amorphous InGaZnO<sub>4</sub>, H atom (neighbours Ga at 1.58 Å (which has 3 O), Zn at 1.95 Å (3 O); nearest O at 2.72 and 2.75 Å) at an O vacancy holding one H (charge -1; as H on metal; the missing O was bonded to 2 Ga and 1 Zn; nearest metals Zn at 1.6 Å, Ga at 1.8 Å, Ga at 1.9 Å, Zn at 3.2 Å and In at 3.3 Å) by HSE06 on r²SCAN geometries (remark: such values missed their lab check, which had only other elements; a learned potential made the glass; it may ionize in a larger cell; metals trap two of the electrons, and in HSE06 such forms are almost never as stable as charge +1) => C_Q(²H) 0.082 MHz, asymmetry parameter of the nuclear quadrupole interaction 0.10